{"compound": "(2×1)-reconstructed Si0.5Ge0.5(100) with each dimer atom capped by a single H", "system": "Zr atom (in C9H17N2Zr; bonded to 2 N and 5 C, and to Si of the surface) of the adsorbed product of the step Si-H* + ZrCp(NMe2)3 → Si-Zr(C5H5)(NMe2)2* + HNMe2, adsorbed at a surface density of 0.82 × 10¹⁴ per cm²", "method": "HSE06 ΔSCF on r²SCAN+rVV10 geometries", "remark": "not checked against measurements; one random arrangement of the alloy; the product may have lower forms; less sure for a transition metal in a compound", "core-level Zr 3d5/2 binding-energy shift (relative to Zr bonded to 3 N and 5 C in gaseous ZrCp(NMe2)3) [eV]": -0.35}